formula  system  theory  theoretical Eg^dir [eV]
PbAt2  isolated sheet, double layer, interlayer rotation 180°, At–At eclipsed across the interface  PBEsol+SOC  0.974
SrH2S2  isolated sheet, bilayer, 0° twist, H atop S  DFT (LDA)  3.612